Task: estimate the DFT-LDA result for Hf2Ru (P4/mmm).
Answer: electronic density of states near the Fermi level (within about 0.2 eV) 0.650 states/eV per atom

Q: What does GGA-PBEsol give for Mg3RuGa3Ge2 (P-62m)?
A: The E_f is -0.22 eV atom⁻¹.

Q: What does GGA-PBEsol give for TiHf2V (F-43m)?
A: The lowest zone-center optical phonon frequency (negative if imaginary) is -42.77 cm^-1.

Q: What does r²SCAN give for Tl2AsBi (I-42d) (remark: doubtful; metallic, and in good metals electrons carry most of the heat; the lattice part leaves out scattering by electrons, so may be too high)?
A: The Tr(κL)/3 at 300 K is 0.684 W m-1 K-1, the lattice thermal conductivity perpendicular to the c axis at 300 K is 0.745 W m-1 K-1 and the directionally averaged lattice thermal conductivity at 300 K without isotope scattering is 0.684 W m-1 K-1.